Within SevenNet-0 (machine-learned potential), W2MoGe3Si3 [Cm] is found to have a compression modulus of 180 GPa.
Within DFT (PBEsol), PtNiGe2 [Pmc21] (-1% uniaxial strain along [001]) is found to have a calculated band gap of 0.00 eV.
LiScN2Br2 [P2_1/c, #14] was studied in PET-MAD-S 1.6 (machine-learned potential), where its compression modulus equals 38 GPa.
As measured, KF (Fm-3m) at ambient pressure has a band gap of 10.8 eV. potassium fluoride [Fm-3m, #225] (at p = 4 GPa) was studied in B3LYP, where its calculated E_g (direct) equals 9.023 eV.